crystal  symmetry  method  remark  result
cubic NaCl(110) on orthorhombic InS(100)  -  r2SCAN+rVV10  -  ideal work of separation 0.198 J/m²; minimum interfacial distance 2.81 Å; interfacial dipole -1.13 eV
YRe4Si2  P42/mnm  DFT-r2SCAN  -  volume per atom 16 Å³/atom
cubic ScSe(100)/antifluorite Na2O(111) Schottky contact  -  r2SCAN+rVV10 with HSE06 band edges  this method failed a lab check: a barrier's change between two metals on one substrate  electron injection barrier 1.09 eV; hole injection barrier 2.50 eV
face-centered cubic Al(110)/cubic SiC2N4(110) Schottky contact  -  r2SCAN+rVV10 with HSE06 band edges  this method failed a lab check: a barrier's change between two metals on one substrate  electron injection barrier 2.52 eV; hole injection barrier 3.05 eV
Sc(0001) on YF3(111) (β-YF3 structure)  -  r2SCAN+rVV10 with HSE06 band edges  -  electron injection barrier 2.71 eV
VS2/1L PtSe2 contact  -  r2SCAN+rVV10 with HSE06 band edges  this method failed a lab check: a barrier's change between two contacts, against spectra  electron injection barrier 1.21 eV; hole injection barrier 0.533 eV
interface of KNbO3 with KTaO3 (substrate: SrTiO3(001))  -  a dielectric-dependent hybrid + spin-orbit coupling  -  valence band offset ΔEv (positive if lower in the second layer) 0.199 eV; theoretical bandgap of the first layer 2.98 eV; theoretical bandgap of the second layer 3.85 eV
bcc Cs(110)/4H SiC(11-20) Schottky contact  -  r2SCAN+rVV10 with HSE06 band edges  this method failed a lab check: a barrier's change between two metals on one substrate  electron injection barrier 0.959 eV; hole injection barrier 2.18 eV